| Compound | Case | Method | Remark | Mean O 1s binding energy shift in the initial-state approximation, relative to the same atoms without the defect [eV] |
|---|---|---|---|---|
| a-InGaZnO4 | 12 O atoms (those within 4 Å of the defect) at an O vacancy (charge 0; the missing O was bonded to 1 In, 1 Ga and 2 Zn; nearest metals In at 1.7 Å, Zn at 1.9 Å, Zn at 2.1 Å, Ga at 2.6 Å and In at 3.3 Å) | r²SCAN | not checked against measurements; a learned potential made the glass | 0.04 |